Simulation summary

Calculations on a two-dimensional structure of InSbSeTe$_2$ (bilayer, one layer rotated by 180°, Te directly above In) with PBE+D3(BJ) (remark: doubtful) yield an IP of 5.27 eV. Calculations on a two-dimensional structure of SbGaSe$_2$Te with PBEsol+D3 (remark: doubtful) yield an IP of 4.29 eV. Calculations on a two-dimensional structure of SbBiSeTe$_2$ with PBEsol+D3 (remark: doubtful) yield an IP of 5.09 eV. Calculations on a two-dimensional structure of BiSbTe$_3$ (bilayer, 0° twist, Te atop Te) with HSE06@PBE (remark: doubtful) yield an IP of 5.09 eV. With r²SCAN+rVV10, we obtain for a sheet of ScSbTe3 (two layers, turned 180°, Te over a deeper Te) (remark: doubtful) an IP of 3.52 eV. With rSCAN, we obtain for a two-dimensional structure of Cd$_2$AsI (2L, θ = 0°, I-over-hollow registry) (remark: doubtful) an IP of 4.43 eV. Calculations on a two-dimensional structure of MoS$_2$ (two monolayers stacked with a 180° twist, sulfur over hollow sites) with r²SCAN+rVV10 yield an IP of 5.62 eV. With PBE+D3(BJ), we obtain for a two-dimensional structure of GaS (bilayer, 0° twist, S atop S) an IP of 6.10 eV. With DFT (LDA), we obtain for a two-dimensional structure of ZrSSe (bilayer, one layer rotated by 180°, S directly above Zr) (remark: doubtful) an IP of 5.94 eV. Calculations on a two-dimensional structure of CdCl$_2$ with MS2 yield an IP of 8.27 eV. With PBE+D3(BJ), we obtain for a two-dimensional structure of PtSe$_2$ (two stacked monolayers, same orientation, selenium above deeper-lying selenium) an IP of 4.79 eV. Calculations on a two-dimensional structure of SnSSe (bilayer, 0° twist, Se atop Se) with PBEsol+D3(BJ)+SOC (remark: doubtful) yield an IP of 6.21 eV.